First-principles data

When Mn_Si in beta-silicon nitride (charge -1, spin 2, about Cs symmetry, nucleus: N with 2 Si at 1.69 to 1.70 Å and 1 Mn at 1.85 Å, 1.85 Å from the atom with the most spin) is calculated with DFT-HSE06, the ¹⁴N isotropic hyperfine coupling constant is -4.53 MHz, the axial part b of the ¹⁴N hyperfine interaction (A∥ = a_iso + 2b) is -1.08 MHz, the C_Q(¹⁴N) is -2.34 MHz, the quadrupole asymmetry parameter is 0.26, the N↑ − N↓ in the atom's Voronoi cell is -0.016 electrons and the s-orbital spin population in the atom's PAW sphere is -0.007 electrons.